DFT results

* InGaZnO4 in a low-density amorphous state at 5.53 g/cm³, Ga atom (bonded to 4 O; 3.64 Å from the defect) at an O vacancy (charge +2; the missing O was bonded to 2 In and 1 Ga; nearest metals In at 2.2 Å, Ga at 2.3 Å, In at 2.4 Å, In at 3.3 Å and Ga at 3.6 Å): LAK on r2SCAN geometries (remark: such values missed their lab check; a learned potential made the glass) quadrupole interaction constant C_Q of the ⁷¹Ga nucleus 17.5 MHz